First-principles data

Compound & Space group & measured & Method & Formation energy [eV per atom] \\
\hline
HgF2 & Fm-3m & formation enthalpy -422.6 kJ/mol (fluorite (C1), 298.15 K) & GGA-PBE & -1.39 \\